DFT results

Q: What does DFT-LDA give for monoclinic (P21/c) HfO2 with Sc on 3.12% of the cation sites and H on 1.56% of the anion sites (stress-free, one quasi-random Hf31ScO63H cell) (remark: not checked against measurements)?
A: The pseudocubic lattice parameter, shortest axis is 5.050 Å, the intermediate pseudo-cubic cell parameter is 5.135 Å and the long-axis lattice parameter of the pseudocubic cell is 5.216 Å.

Task: estimate the DFT-LDA result for monoclinic (P21/c) ZrO2 (clamped to the polar phase's (101) plane at -3% biaxial strain, in its own lowest orientation) (remark: not checked against measurements; the monoclinic phase is strongly distorted).
Answer: pseudocubic lattice parameter, shortest axis 4.866 Å, intermediate pseudo-cubic cell parameter 5.187 Å and long-axis lattice parameter of the pseudocubic cell 5.416 Å

Task: estimate the r2SCAN+rVV10 result for ZrO<sub>2</sub> in the tetragonal P42/nmc structure with La replacing 12.5% of the cations, charge-balanced by vacancies on 3.12% of the O sites (clamped to the polar phase's (001) plane at +2% biaxial strain, in its own lowest orientation, one quasi-random Zr28La4O62 cell) (remark: not checked against measurements; the tetragonal cell is distorted, and is tetragonal only on average).
Answer: pseudocubic lattice parameter, shortest axis 5.104 Å, intermediate pseudo-cubic cell parameter 5.243 Å and long-axis lattice parameter of the pseudocubic cell 5.380 Å

Q: What does r²SCAN give for polar o-Hf<sub>0.5</sub>Zr<sub>0.5</sub>O<sub>2</sub> with 6.25% of the cations replaced by Sc and 1.56% of the O sites left vacant as compensation (clamped to the polar phase's (111) plane at +3% biaxial strain, in its own lowest orientation, one quasi-random Hf15Zr15Sc2O63 cell) (remark: not checked against measurements)?
A: The pseudocubic lattice parameter, shortest axis is 5.113 Å, the intermediate pseudo-cubic cell parameter is 5.135 Å and the long-axis lattice parameter of the pseudocubic cell is 5.325 Å.

Task: estimate the r2SCAN+rVV10 result for monoclinic ZrO<sub>2</sub> (P21/c) missing 6.25% of its O atoms, with the resulting vacancies uncompensated (stress-free, Zr32O60 cell) (remark: not checked against measurements).
Answer: pseudocubic lattice parameter, shortest axis 5.121 Å, intermediate pseudo-cubic cell parameter 5.229 Å and long-axis lattice parameter of the pseudocubic cell 5.268 Å

Task: estimate the r²SCAN result for germanium-doped Hf<sub>0.5</sub>Zr<sub>0.5</sub>O<sub>2</sub>, antipolar orthorhombic phase (Pbca), dopant concentration 6.25% of cation sites (clamped to the polar phase's (001) plane at -2% biaxial strain, in its own lowest orientation, one quasi-random Hf15Zr15Ge2O64 cell) (remark: not checked against measurements).
Answer: pseudocubic lattice parameter, shortest axis 4.928 Å, intermediate pseudo-cubic cell parameter 5.107 Å and long-axis lattice parameter of the pseudocubic cell 5.196 Å

Task: estimate the DFT-LDA result for Hf<sub>0.5</sub>Zr<sub>0.5</sub>O<sub>2</sub> in the tetragonal P42/nmc structure with Sr replacing 6.25% of the cations, charge-balanced by vacancies on 3.12% of the O sites (clamped to the polar phase's (111) plane at -2% biaxial strain, in its own lowest orientation, one quasi-random Hf15Zr15Sr2O62 cell) (remark: not checked against measurements; the tetragonal cell is distorted, and is tetragonal only on average).
Answer: pseudocubic lattice parameter, shortest axis 5.038 Å, intermediate pseudo-cubic cell parameter 5.052 Å and long-axis lattice parameter of the pseudocubic cell 5.116 Å

Q: What does r²SCAN give for m-ZrO<sub>2</sub> (P21/c) with 12.5 cat.% Ge clustered on adjacent cation sites (stress-free, Zr28Ge4O64 cell) (remark: not checked against measurements; the monoclinic phase is strongly distorted)?
A: The pseudocubic lattice parameter, shortest axis is 5.086 Å, the intermediate pseudo-cubic cell parameter is 5.120 Å and the long-axis lattice parameter of the pseudocubic cell is 5.381 Å.

Q: What does r²SCAN give for Sr:ZrO<sub>2</sub> in the antipolar Pbca phase, 3.12 cation% Sr, with compensating V_O on 1.56% of O sites (clamped to the polar phase's (111) plane at 0% biaxial strain, in its own lowest orientation, one quasi-random Zr31SrO63 cell) (remark: not checked against measurements)?
A: The pseudocubic lattice parameter, shortest axis is 5.065 Å, the intermediate pseudo-cubic cell parameter is 5.126 Å and the long-axis lattice parameter of the pseudocubic cell is 5.289 Å.

Task: estimate the r2SCAN+rVV10 result for Sc:ZrO<sub>2</sub> in the antipolar Pbca phase, 6.25 cation% Sc, with compensating V_O on 1.56% of O sites (clamped to the polar phase's (111) plane at +1% biaxial strain, in its own lowest orientation, one quasi-random Zr30Sc2O63 cell) (remark: not checked against measurements).
Answer: pseudocubic lattice parameter, shortest axis 5.058 Å, intermediate pseudo-cubic cell parameter 5.122 Å and long-axis lattice parameter of the pseudocubic cell 5.270 Å

Q: What does r²SCAN give for tetragonal (P42/nmc) HfO2 with Be on 9.38% of the cation sites and compensating vacancies on 4.69% of the O sites (stress-free, one quasi-random Hf29Be3O61 cell) (remark: not checked against measurements; the tetragonal cell is distorted, and is tetragonal only on average)?
A: The pseudocubic lattice parameter, shortest axis is 5.058 Å, the intermediate pseudo-cubic cell parameter is 5.070 Å and the long-axis lattice parameter of the pseudocubic cell is 5.183 Å.

Task: estimate the r2SCAN+rVV10 result for tetragonal (P42/nmc) HfO2 with Al on 6.25% of the cation sites and Ta on 6.25% of the cation sites (clamped to the polar phase's (001) plane at +2% biaxial strain, in its own lowest orientation, one quasi-random Hf28Al2Ta2O64 cell) (remark: not checked against measurements; the tetragonal cell is distorted, and is tetragonal only on average).
Answer: pseudocubic lattice parameter, shortest axis 5.014 Å, intermediate pseudo-cubic cell parameter 5.079 Å and long-axis lattice parameter of the pseudocubic cell 5.338 Å

Task: estimate the DFT-LDA result for antipolar orthorhombic (Pbca) HfO<sub>2</sub> co-doped with 6.25 cat.% Gd and 6.25 cat.% Ta (stress-free, one quasi-random Hf28Gd2Ta2O64 cell) (remark: not checked against measurements).
Answer: pseudocubic lattice parameter, shortest axis 4.967 Å, intermediate pseudo-cubic cell parameter 5.017 Å and long-axis lattice parameter of the pseudocubic cell 5.186 Å

Task: estimate the r²SCAN result for antipolar orthorhombic (Pbca) HfO<sub>2</sub> co-doped with 6.25 cat.% In and 6.25 cat.% Nb (stress-free, one quasi-random Hf28In2Nb2O64 cell) (remark: not checked against measurements).
Answer: pseudocubic lattice parameter, shortest axis 5.003 Å, intermediate pseudo-cubic cell parameter 5.063 Å and long-axis lattice parameter of the pseudocubic cell 5.226 Å

Q: What does r²SCAN give for ZrO<sub>2</sub> in the tetragonal P42/nmc structure with Be replacing 3.12% of the cations, charge-balanced by vacancies on 1.56% of the O sites (stress-free, one quasi-random Zr31BeO63 cell) (remark: not checked against measurements)?
A: The pseudocubic lattice parameter, shortest axis is 5.090 Å, the intermediate pseudo-cubic cell parameter is 5.094 Å and the long-axis lattice parameter of the pseudocubic cell is 5.219 Å.

Q: What does DFT-LDA give for tetragonal (P42/nmc) Hf0.5Zr0.5O2 with Ba on 6.25% of the cation sites and compensating vacancies on 3.12% of the O sites (clamped to the polar phase's (001) plane at -2% biaxial strain, in its own lowest orientation, one quasi-random Hf15Zr15Ba2O62 cell) (remark: not checked against measurements; the tetragonal cell is distorted, and is tetragonal only on average)?
A: The pseudocubic lattice parameter, shortest axis is 4.892 Å, the intermediate pseudo-cubic cell parameter is 5.136 Å and the long-axis lattice parameter of the pseudocubic cell is 5.191 Å.